compound & space group & case & theory & result \\
\hline
MnBi2Se2Te2 & R-3m & neutral Se vacancy, 28-atom cell & PBE+D3(BJ) & total spin magnetic moment of the cell 20 μ_B; largest local spin magnetic moment μ_spin 4.290 μ_B \\
Si(001) surface & C2/m, no. 12 & 11.0 Å film, hydrogen-capped & PBEsol & electron affinity 4.00 eV \\